When the band of the antisymmetric Mo-O stretch of O bonded to Mo (mixed with the twist of NH2 bonded to Al and Mo; one mode per cell) at the reacting site after the step N-H* + MoO2Cl2 → N-MoO2Cl* + HCl on AlN(10-10) with all Al on-top sites singly occupied by NH2 and all N on-top sites by H (0.9 nm² cell) is calculated with rev-vdW-DF2 (remark: not checked against measurements; the product may have lower forms), the infrared intensity (per cell, field normal to the surface) is 19 km/mol.